rev-vdW-DF2 gives NbWMo2Se8 in No. 25 a D(E) averaged from about 0.4 eV below to about 0.4 eV above EF of 0.317 states/eV per atom. TPSS predicts that TiMoAl6 in No. 12 has a D(E) averaged from about 0.4 eV below to about 0.4 eV above EF of 0.298 states/eV per atom. GFN1-xTB (tight binding) predicts that Si2CGe in No. 156 has a D(E) averaged from about 0.4 eV below to about 0.4 eV above EF of 0.112 states/eV per atom. DFT-PBEsol predicts that a Zn substitutional on Si (next to 2 Co and 2 Ni) in CoNi2Si6 in No. 71 (1 in 24) has a D(E) averaged from about 0.4 eV below to about 0.4 eV above EF of 0.189 states/eV per atom. DFT-PBEsol predicts that HfZrTi2N4 in No. 166 has a D(E) averaged from about 0.4 eV below to about 0.4 eV above EF of 0.385 states/eV per atom. SCAN gives TaNb5C2N4 in No. 1 a D(E) averaged from about 0.4 eV below to about 0.4 eV above EF of 0.331 states/eV per atom. GFN1-xTB (tight binding) predicts that NbW2S4Se2 in No. 8 has a D(E) averaged from about 0.4 eV below to about 0.4 eV above EF of 0.435 states/eV per atom. DFT-r2SCAN predicts that a Mn substitutional on Mo (site 1 of 2) in MoN in No. 194 (25% Mn) has a D(E) averaged from about 0.4 eV below to about 0.4 eV above EF of 0.435 states/eV per atom, a spin polarization around the Fermi energy of 13.61 %, a total magnetic moment per cell of 2.575 μ_B and a maximum local spin moment of 2.834 μ_B. DFT-r2SCAN gives a Ta substitutional on vanadium in C15 ZrV2 in No. 227 (25% Ta) (remark: doubtful) a D(E) averaged from about 0.4 eV below to about 0.4 eV above EF of 1.722 states/eV per atom. DFT-r2SCAN gives CoNiB in No. 69 a D(E) averaged from about 0.4 eV below to about 0.4 eV above EF of 0.765 states/eV per atom, a spin polarization around the Fermi energy of -48.28 % and a maximum local spin moment of 1.414 μ_B. revPBE gives the (10-10) hcp Al surface (12.4 Å film) a D(E) averaged from about 0.4 eV below to about 0.4 eV above EF of 0.481 states/eV per atom. DFT (LDA) gives a neutral missing S atom (next to 3 Ta) in TaMoS4 in No. 187 (24-atom cell) a D(E) averaged from about 0.4 eV below to about 0.4 eV above EF of 0.256 states/eV per atom. rev-vdW-DF2 gives Cl substituting for S in Janus PtSSe in P3m1 (16.7% Cl) (remark: doubtful) a D(E) averaged from about 0.4 eV below to about 0.4 eV above EF of 0.283 states/eV per atom. vdW-DF-C09 predicts that a neutral Ti-on-Nb antisite in TiNbCN in No. 2 (32-atom cell) has a D(E) averaged from about 0.4 eV below to about 0.4 eV above EF of 0.349 states/eV per atom. DFT-PBE predicts that a Cu substitutional on Ru in B2 AlRu in No. 221 (1 in 16) (remark: doubtful) has a D(E) averaged from about 0.4 eV below to about 0.4 eV above EF of 0.672 states/eV per atom. DFT-PBEsol gives a neutral Se-on-Sn antisite (next to 2 S and 4 Se) in TiSn3S4Se4 in No. 12 (24-atom cell) (remark: doubtful: the average over energy may be far from the value at the Fermi level itself, and can even change the other way) a D(E) averaged from about 0.4 eV below to about 0.4 eV above EF of 0.253 states/eV per atom. DFT-r2SCAN gives Hf substituting for Ti in ZrTiSi2 in Pmn21 (1 in 8) a D(E) averaged from about 0.4 eV below to about 0.4 eV above EF of 0.337 states/eV per atom. RPBE gives an As substitutional on Si in ordered Si0.5Ge0.5 in No. 45 (6.25% As) a D(E) averaged from about 0.4 eV below to about 0.4 eV above EF of 0.198 states/eV per atom. PBE+SOC predicts that antiperovskite La3InC has a D(E) averaged from about 0.4 eV below to about 0.4 eV above EF of 0.744 states/eV per atom. vdW-DF-cx predicts that a Sn substitutional on Ti in TiPBr in No. 59 (1 in 8) (remark: doubtful: the average over energy may be far from the value at the Fermi level itself, and can even change the other way) has a D(E) averaged from about 0.4 eV below to about 0.4 eV above EF of 0.303 states/eV per atom. DFT-PBE predicts that neutral interstitial O in W3GeSi5 in No. 42 (27-atom cell) has a D(E) averaged from about 0.4 eV below to about 0.4 eV above EF of 0.201 states/eV per atom. DFT-r2SCAN gives La2Pd5Au5 in No. 164 a D(E) averaged from about 0.4 eV below to about 0.4 eV above EF of 0.391 states/eV per atom. DFT-PBEsol gives an O substitutional on N (next to 3 Mo and 3 V) in VTiMo2N4 in No. 164 (6.25% O) a D(E) averaged from about 0.4 eV below to about 0.4 eV above EF of 0.398 states/eV per atom. DFT-r2SCAN gives C substituting for B in CrB in Cmcm (1 in 12) a D(E) averaged from about 0.4 eV below to about 0.4 eV above EF of 0.629 states/eV per atom. DFT-r2SCAN gives GeSb2Te4 in No. 12 a D(E) averaged from about 0.4 eV below to about 0.4 eV above EF of 0.379 states/eV per atom. GFN1-xTB (tight binding) gives B3N2P in P3m1 a D(E) averaged from about 0.4 eV below to about 0.4 eV above EF of 0.000 states/eV per atom, a G_VRH of 221.1 GPa, a Young's modulus E in the Hill approximation of 519.6 GPa, a C11 of 554.3 GPa, a C12 of 89.72 GPa and a C13 of 107.8 GPa. DFT-r2SCAN predicts that Al substituting for Ni (10-fold site) in PtNi3Ge2Si2 in Amm2 (1 in 12) has a D(E) averaged from about 0.4 eV below to about 0.4 eV above EF of 0.330 states/eV per atom. DFT-r2SCAN gives Pd2Si in No. 189 a D(E) averaged from about 0.4 eV below to about 0.4 eV above EF of 0.195 states/eV per atom. DFT-PBEsol gives LaPt5 in No. 191 a D(E) averaged from about 0.4 eV below to about 0.4 eV above EF of 0.640 states/eV per atom. DFT-r2SCAN gives CuMnSb in No. 119 a D(E) averaged from about 0.4 eV below to about 0.4 eV above EF of 0.181 states/eV per atom and a maximum local spin moment of 4.108 μ_B. Measurements on CuMnSb (cubic, F-43m) find an ordered moment of 3.9 μB (for Mn, 4.2 K). DFT-PBE gives a neutral Hf-on-Zr antisite in ordered Hf0.5Zr0.5C in No. 166 (28-atom cell) a D(E) averaged from about 0.4 eV below to about 0.4 eV above EF of 0.154 states/eV per atom. GFN1-xTB (tight binding) gives an As substitutional on Se (site 2 of 3) in ZrPt2Se6 in No. 164 (1 in 24) a D(E) averaged from about 0.4 eV below to about 0.4 eV above EF of 0.592 states/eV per atom.